Within PBEsol on r2SCAN geometries, a substitutional Co impurity at the Si site in TaSi2 (P6_222) (remark: not checked against measurements) is found to have a Co impurity formation energy, referenced to bulk Co and bulk Si of 1.05 eV.
Within DFT-r2SCAN, interstitially incorporated Co in amorphous GeSe2 (charge 0, mean over cells' lowest sites) (remark: not checked against measurements; a learned potential made the glass; the guest binds to a flaw of the glass in some cells) is found to have a heat of solution relative to bulk Co of -0.39 eV and an insertion energy relative to an isolated Co atom of -5.01 eV.
One HCl molecule in C96H54 model of a-C:H at 36 at% H (at one cell's lowest site, centred 2.78 Å from the nearest atom of the undisturbed glass, closest contact H to C 2.22 Å) was studied in rev-vdW-DF2 on r2SCAN+rVV10 geometries (remark: not checked against measurements; the glass is a bond-switching model; for the intact gas, which may also react with the glass), where its E(host + dissolved gas) − E(host) − E(free gas) equals -0.61 eV.
Within DFT-r2SCAN, interstitially incorporated Ag in amorphous Ta2N (relaxed from the largest voids, mean over sites) (remark: not checked against measurements; a learned potential made the glass) is found to have a heat of solution relative to bulk Ag of 1.22 eV.
Within r2SCAN+rVV10, one triplet O2 molecule in Si36F8O68 model of FSG (SiOF) containing 7 atom % F (at one cell's lowest site, centred 3.02 Å from the nearest atom of the undisturbed glass, closest contact O to F 2.91 Å) (remark: not checked against measurements; the glass is a bond-switching model; the search can miss sites where the gas takes an electron or reacts) is found to have an E(host + dissolved gas) − E(host) − E(free gas) of -0.32 eV and a change in zero-point energy on dissolution of 0.02 eV.
One N2 molecule in a-SiC:H (42 at.% H, Si40C44H60) (at one cell's lowest site, centred 2.46 Å from the nearest atom of the undisturbed glass, closest contact N to H 2.40 Å) was studied in rev-vdW-DF2 on r2SCAN+rVV10 geometries (remark: not checked against measurements; the glass is a bond-switching model), where its E(host + dissolved gas) − E(host) − E(free gas) equals -0.15 eV.
A substitutional Mo impurity at the Ni site in NiSi (Pnma) (rich limits set by the pure elements or spontaneous vacancies, ignoring other compounds) was studied in PBEsol on r2SCAN geometries (remark: not checked against measurements), where its Mo impurity formation energy in the Ni-rich limit, referenced to bulk Mo equals 1.62 eV and its Mo impurity formation energy in the Si-rich limit, referenced to bulk Mo equals 0.44 eV.
One CO2 molecule in OSG (SiCOH) with a Si-CH2-Si to Si-O-Si ratio of 1:3 (Si32C16O48H32 cell) (at one cell's lowest site, centred 2.7 Å from the nearest atom of the undisturbed glass, closest contact O to H 2.53 Å) was studied in PBE0-D3(BJ) on r2SCAN+rVV10 geometries (remark: not checked against measurements; the glass is a bond-switching model), where its E(host + dissolved gas) − E(host) − E(free gas) equals -0.40 eV.